When monoclinic Li3BrICl (Cc) (biaxial ε∥ = -0.75%, (100) plane) is calculated with r2SCAN, the lowest zone-center optical phonon frequency (negative if imaginary) is 37.06 cm^-1, the average high-frequency dielectric constant is 2.773 and the polarization-averaged long-wavelength refractive index is 1.665. When monoclinic KNaCdO2 (C2/m) (at the lattice parameters of RbNaCdO2) is calculated with r2SCAN, the lowest zone-center optical phonon frequency (negative if imaginary) is 48.39 cm^-1.